DFT results

| Formula | System | Functional | Result |
|---|---|---|---|
| gas-phase oxidative addition Ru(cymene) + CH4 → RuH(cymene)(CH3) | cymene: p-cymene | ωB97X-V | Hirshfeld partial charge on the Ru atom of the first reactant 0.19 e |
| the gas-phase oxidative addition Ru(chd)(CO)2 + HBr → RuH(chd)Br(CO)2 | chd: 1,3-cyclohexadiene | ωB97X-D3(BJ) | Hirshfeld partial charge on the Ru atom of the first reactant 0.30 e; r(Br-H) for the reacting bond of reactant 2 1.42 Å; Mayer bond order in reactant 2 of the Br–H bond involved in the reaction 0.99; bromine partial charge in reactant 2 (Hirshfeld scheme) -0.10 e |